Calculated properties

fluorite CaF2, gold atom occupying a calcium lattice site; HSE06 hybrid DFT; closest gold–fluorine distance, charge state 0 2.18 Å; off-centre displacement of the Au atom at charge 0 0.00 Å; closest gold–fluorine distance, charge state -3 2.82 Å; off-centre displacement of the Au atom at charge -3 1.18 Å